First-principles data

Calculations on tetragonal Hf2MoIr [#123] with r2SCAN yield a states at the Fermi level per eV per atom of its element (Hf 5d) of 0.41, a states at the Fermi level per eV per atom of its element (Mo 4d) of 1.20 and a states at the Fermi level per eV per atom of its element (Ir 5d) of 0.59.
Calculations on Na5BiO5 [C2/m] with r2SCAN yield an electron density of states mass of 0.43 m_e, an effective density of conduction states at 300 K of 7e+18 per cm³, a distance to the next conduction band of 2.79 eV, a hole mass of 6.4 m_e, a hole density of states mass of 17 m_e and an effective density of valence states at 300 K of 1.7e+21 per cm³.
Calculations on rhombohedral NbHSeS [#160] with r2SCAN+rVV10 shifted to the HSE06 gap yield a refractive index at 589 nm (across c) of 3.77 and a refractive index at 589 nm (along c) of 3.26.
With r2SCAN, we obtain for NbMoGe [Pnma] a permittivity at 633 nm (ε1) of 3.7 and a permittivity at 633 nm (ε2) of 23.
Calculations on cubic YNi4Au [#216] with r2SCAN yield a colour CIELAB (L*) of 85, a colour CIELAB (a*) of -2, a colour CIELAB (b*) of 8 and a colour CIELAB (C*) of 8.
Calculations on cubic Pu3Pb [#221] with r2SCAN yield a reflectance (450 nm) of 51 %, a reflectance (550 nm) of 59 %, a reflectance (633 nm) of 56 % and a reflectance (650 nm) of 56 %.
Calculations on orthorhombic Ca5LaTl6 [#65] with r2SCAN yield an interband ε2 (0.5 eV) of 72, an interband ε2 (0.75 eV) of 35, an interband ε2 (1 eV) of 26, an interband ε2 (1.25 eV) of 23, an interband ε2 (1.5 eV) of 18 and an interband ε2 (2 eV) of 11.
With r2SCAN, we obtain for orthorhombic Ti3Pd2Zn [#47] a states at the Fermi level per eV per atom of its element (Ti 3d) of 1.03, a states at the Fermi level per eV per atom of its element (Pd 4d) of 0.24 and a states at the Fermi level per eV per atom of its element (Zn 3d) of 0.018.